DFT results

Crystal	System	Functional	Remark	Excess energy per surface area (mean of both faces, relative to the equally strained crystal) [J/m²]	Energy relative to the bulk monoclinic (P21/c) phase without strain [meV per cation]	Magnitude of the difference between its faces' vacuum levels [eV]
substrate-free Hf0.5Zr0.5O2 film 8 cation layers thick, cut parallel to the (100) plane of the tetragonal P42/nmc crystal	+1.5% equibiaxial strain, adsorbate-free, plane-by-plane Hf/Zr alternation, hkl relative to a 3.6 × 3.6 × 5.2 Å cell	HSE06 on r²SCAN+rVV10 geometries	not checked against measurements; the film left that phase as it relaxed, and what it became depends on the search	1.164	483.5	0.00